Computed values

When an O atom (bonded to 2 In and 1 Zn; 2.96 Å from the defect) at interstitial H (charge -1; as H on metal; nearest metals In at 1.8 Å, Zn at 2.3 Å, Zn at 2.6 Å, Zn at 2.7 Å and In at 3.2 Å) in a-InZnO (In:Zn = 1:1) is calculated with r²SCAN (remark: such values missed their lab check; a learned potential made the glass; usually not the lowest form at this charge), the ¹⁷O quadrupolar coupling constant C_Q is 2.61 MHz and the ηQ is 0.37.
When the reaction GaMe3 → C3H8Ga* + H* (by C-H scission, with the H going to the surface's N; GaMe3 = trimethylgallium) on bare TiN(100) slab (1.16 nm² of surface per supercell) is calculated with RPBE//r2SCAN+rVV10 (remark: not checked against measurements), the reaction energy before product desorption, relative to the separated reactants is 1.46 eV.
When the reaction O-H* + Ru(tmm)(CO)3 → O-Ru(CO)3(tmm·H)* (Ru(tmm)(CO)3 = tricarbonyl(trimethylenemethane)ruthenium) at a full inhibitor layer of acetylacetone (enol) (bound by Hacac + OH* → C5H7O2* + H2O; 3.0 per nm²) on monoclinic ZrO2(-111), hydroxylated (4.5 bridging OH per nm²) (A = 1.33 nm², P = 10 Pa) is calculated with transition-state theory on optB88-vdW//r2SCAN+rVV10 (remark: not checked against measurements; from a constrained structure, not a true saddle; the final products' energy is unknown; with estimated vibrations), the lg(r_net / s⁻¹) per site, competing pathways excluded, T = 150 °C is -34.7, the lg(r_net / s⁻¹) per site, competing pathways excluded, T = 250 °C is -28.2 and the lg(r_net / s⁻¹) per site, competing pathways excluded, T = 350 °C is -23.7.
When the reaction HfCl4(CO)(g) + e⁻ → HfCl4⁻(g) + CO⁺(g) + e⁻ is calculated with B2GP-PLYP-D3(BJ)//ωB97X-D3(BJ) (remark: not checked against measurements), the minimum energy thermochemically required for the reaction at 0 K is 13.24 eV.
When an interstitial N atom in c-elemental silicon (charge state +1, free-carrier scattering neglected, defect concentration 1 × 10²⁰ cm⁻³) is calculated with HSE06 (partly with r2SCAN force constants) + T-matrix and Boltzmann transport (remark: the same calculation in r2SCAN missed its lab check on dopants that give free carriers; from a small supercell, whose images affect the defect strongly), the lattice contribution to the thermal conductivity at 200 K is 113 W/mK, the lattice contribution to the thermal conductivity at 400 K is 62.4 W/mK and the lattice contribution to the thermal conductivity at 600 K is 44.6 W/mK.
We ran r2SCAN-D4/SMD//B3LYP-D4 on the hydrolytic cleavage of Si(CH3)(OH)2-OSiH3 (model cluster for low-k SiOCH) at its Si–O bond with the aid of H2SO4 in aqueous medium (associative route in 1 M pre-associated etchant with 3 extra explicit solvent waters) (remark: this method missed its lab check) and found that its Gibbs free energy barrier at 25 °C (largest rise from the reactants or any preceding minimum) is 74.3 kJ mol⁻¹ and its log10(k_Eyring/s⁻¹) per bond at 25 °C with 1 mol/L pre-associated etchant is -0.2.
When a Zn atom (bonded to 4 O at 1.88 to 2.01 Å) in a-InGaZnO4 (defect-free, melt-quenched sample 2) is calculated with r²SCAN (remark: such values missed their lab check; a learned potential made the glass), the ⁶⁷Zn quadrupolar coupling constant C_Q is 19.7 MHz and the ηQ is 0.53.
We ran PBE0-D3(BJ)//ωB97X-D3(BJ) on the production of NH2⁻ plus Zr(NH2)3 by dissociative attachment of a free electron to vapor-phase Zr(NH2)4 (remark: not checked against measurements) and found that its minimum energy thermochemically required for the reaction at 0 K is 3.56 eV.
When gaseous SiBr3 (name: tribromosilyl radical) is calculated with ωB97X-D3(BJ), the harmonic vibrational frequency of mode 1 of 6 (ascending order) is 102 cm-1, the harmonic vibrational frequency of mode 2 of 6 (ascending order) is 102 cm-1, the harmonic vibrational frequency of mode 3 of 6 (ascending order) is 161 cm-1, the harmonic vibrational frequency of mode 4 of 6 (ascending order) is 359 cm-1, the harmonic vibrational frequency of mode 5 of 6 (ascending order) is 490 cm-1 and the harmonic vibrational frequency of mode 6 of 6 (ascending order) is 490 cm-1.
When the gas-phase dissociative ionization e⁻ + ScCl2(OEt) → ScCl(OEt)⁺ + Cl + 2 e⁻ is calculated with PBE0-D3(BJ)//ωB97X-D3(BJ) (remark: not checked against measurements), the minimum energy thermochemically required for the reaction at 0 K is 11.45 eV.
We ran PBEsol ΔSCF on r2SCAN+rVV10 geometries on a C atom (in CO; bonded to O, and to 3 Cu of the surface) of reacted Fe(CO)5 (split into C4FeO4 (on Cu) and CO (on Cu)) on adsorbate-free Cu (111) facet (at a coverage of 1.14/nm²) (remark: not checked against measurements; other products may be lower) and found that its core-level C 1s binding-energy shift (relative to C bonded to O and Fe in gaseous Fe(CO)5, the mean over its unlike such atoms, after adding the adsorbate-free surface's work function) is -3.25 eV.
We ran r²SCAN on C on Si's site next to P on Si's site in β-Si3N4 in P63/m (charge +1, atom: N with 1 P at 1.55 Å and 1 Si at 1.67 Å, 1.5 Å from the defect) and found that its ground-state Bader charge of N is -2.13 e and its change in N Bader charge relative to the perfect crystal is 0.18 e.